{"formula": "SiH2N(CH3)2 adsorbed on Si-terminated hexagonal MoSi2(10-11)", "xc": "RPBE//rev-vdW-DF2", "remark": "the same calculation in rev-vdW-DF2 missed its lab check; the surface itself rearranges; some starts fell apart, so it may be short-lived", "formation energy relative to CH4(g), NH3(g), SiH4(g) and H2(g) [eV]": 1.73}
{"formula": "SiH on the (111) surface of copper", "xc": "r²SCAN+rVV10//rev-vdW-DF2", "remark": "the same calculation in rev-vdW-DF2 missed its lab check", "energy of formation from SiH4(g) and H2(g) [eV]": -0.20}